We ran HSE06 on tetragonal Au3 Pt2 [I4/mmm, No. 139] and found that its density of states within about 0.2 eV of the Fermi energy is 0.346 states/eV per atom.
We ran r²SCAN+D3(BJ) on orthorhombic Al2 N1 P1 [Pmma, No. 51] and found that its mean atomic volume is 14.1 A^3/atom.